Simulation summary

When (diisopropylamino)silane adsorbed on a full inhibitor layer of (dimethylamino)trimethylsilane (bound by SiMe3(NMe2) → SiC5H14N* + ½ H2; 2.0 per nm²), less one molecule per cell, on clean W(110) (lateral cell area 1.48 nm², under 10 Pa of gas) is calculated with transition-state theory on rev-vdW-DF2//r2SCAN+rVV10 (remark: not checked against measurements; with estimated vibrations), the log10 θ_mol,eq (fractional, non-reactive) at 250 °C is 0.0.

When (cyclopentadienyl)tris(dimethylamido)hafnium adsorbed on a full inhibitor layer of aniline (bound by aniline → C6H6N* + ½ H2; 1.9 per nm²), less one molecule per cell, on clean Ru(0001) (lateral cell area 1.57 nm², under 10 Pa of gas) is calculated with transition-state theory on r2SCAN+rVV10 (remark: not checked against measurements; with estimated vibrations), the log10 θ_mol,eq (fractional, non-reactive) at 250 °C is 0.0.

When MoO2Cl2 adsorbed on a full inhibitor layer of acetic acid (bound by AcOH + OH* → C2H3O2* + H2O; 4.5 per nm²) on hydroxylated ZrO2(-111) in the monoclinic phase, with 4.5 bridging OH/nm² (lateral cell area 1.33 nm², under 10 Pa of gas) is calculated with transition-state theory on rev-vdW-DF2//r2SCAN+rVV10 (remark: not checked against measurements; with estimated vibrations), the log10 θ_mol,eq (fractional, non-reactive) at 400 °C is -4.9.

When Si3H8 adsorbed on OH-terminated amorphous SiO2 (4.1 OH nm⁻²) (lateral cell area 1.45 nm², under 10 Pa of gas) is calculated with transition-state theory on HSE06-D3(BJ)//r2SCAN+rVV10 (remark: not checked against measurements; one patch of a glass that a learned potential made; the slab has a lower form), the log10 θ_mol,eq (fractional, non-reactive) at 250 °C is -5.7.

When MoO2Cl2 adsorbed on a full inhibitor layer of pivalic acid (bound by tBuCOOH → C5H9O2* + ½ H2; 3.9 per nm²) on clean (100) surface of TiN (lateral cell area 1.78 nm², under 10 Pa of gas) is calculated with transition-state theory on rev-vdW-DF2//r2SCAN+rVV10 (remark: not checked against measurements; the adsorbed precursor is ionized, so this holds only at about one per cell; the reference layer relaxed to a lower form; with estimated vibrations), the log10 θ_mol,eq (fractional, non-reactive) at 400 °C is -9.4.

When H2 adsorbed on a full inhibitor layer of ethanol (bound by EtOH + OH* → C2H5O* + H2O; 5.4 per nm²) on amorphous Al2O3 with 7.2 OH per nm² (1.11 nm² cell, gas at 10 Pa) is calculated with transition-state theory on HSE06-D3(BJ)//r2SCAN+rVV10 (remark: r2SCAN+rVV10 missed its lab check on layers' densities and losses; one patch of a glass that a learned potential made; the reference surface relaxed to a lower form; the slab has a lower form), the log10 θ_mol,eq (fractional, non-reactive) at 250 °C is -8.9.

When methoxo(methyl)bis(methylcyclopentadienyl)hafnium adsorbed on a full inhibitor layer of butylphosphonic acid (bound by BuPO3H2 → PC4H10O3* + ½ H2; 5.4 per nm²), less one molecule per cell, on clean Cu(111) (lateral cell area 1.48 nm², under 10 Pa of gas) is calculated with transition-state theory on rev-vdW-DF2//r2SCAN+rVV10 (remark: not checked against measurements; the reference layer relaxed to a lower form; with estimated vibrations), the log10 θ_mol,eq (fractional, non-reactive) at 250 °C is -10.7.

When HfCl4 adsorbed on a full inhibitor layer of pyridine (bound by pyridine → C5H4N* + H*; 3.8 per nm²) on clean C54-TiSi2(001) surface (lateral cell area 1.57 nm², under 10 Pa of gas) is calculated with transition-state theory on r2SCAN+rVV10 (remark: not checked against measurements; the slab has a lower form; with estimated vibrations), the log10 θ_mol,eq (fractional, non-reactive) at 250 °C is -8.5.

When HfCl4 adsorbed on a-Si3N4 with an areal density of 4.3 per nm² for NH2 and 4.3 per nm² for NH (lateral cell area 1.16 nm², under 10 Pa of gas) is calculated with transition-state theory on HSE06-D3(BJ)//r2SCAN+rVV10 (remark: not checked against measurements; one patch of a glass that a learned potential made; the slab has a lower form), the log10 θ_mol,eq (fractional, non-reactive) at 250 °C is 0.0.

When tricarbonyl(trimethylenemethane)ruthenium adsorbed on a full inhibitor layer of acetylacetone (enol) (bound by Hacac + OH* → C5H7O2* + H2O; 3.1 per nm²), less one molecule per cell, on OH-terminated amorphous Ta2O5 (4.7 OH nm⁻²) (lateral cell area 1.27 nm², under 10 Pa of gas) is calculated with transition-state theory on rev-vdW-DF2//r2SCAN+rVV10 (remark: not checked against measurements; one patch of a glass that a learned potential made; the slab has a lower form; with estimated vibrations), the log10 θ_mol,eq (fractional, non-reactive) at 250 °C is -7.0.

We ran transition-state theory on HSE06-D3(BJ)//r2SCAN+rVV10 on HfCl4 adsorbed on a full inhibitor layer of butylphosphonic acid (bound by BuPO3H2 + OH* → PC4H10O3* + H2O; 3.4 per nm²) on amorphous MoO3 with 4.1 OH per nm² (a model of molybdenum's native oxide) (1.46 nm² cell, gas at 10 Pa) (remark: not checked against measurements; a structure isn't fully relaxed; one patch of a glass that a learned potential made; with estimated vibrations) and found that its log10 θ_mol,eq (fractional, non-reactive) at 250 °C is -1.3.

We ran transition-state theory on optB88-vdW//r2SCAN+rVV10 on tetrakis(dimethylamido)hafnium adsorbed on a full inhibitor layer of acetylacetone (enol) (bound by Hacac → C5H7O2* + ½ H2; 3.3 per nm²), less one molecule per cell, on clean Mo(110) (lateral cell area 1.54 nm², under 10 Pa of gas) (remark: not checked against measurements; with estimated vibrations) and found that its log10 θ_mol,eq (fractional, non-reactive) at 250 °C is -6.6.